Crystal & Space group & Theory & V/N [Å^3/atom] \\
\hline
CsCl-type CsBr & - & AM05 & 40.0 \\
RuIrGeV & P4mm & DFT-PBEsol & 13.6 \\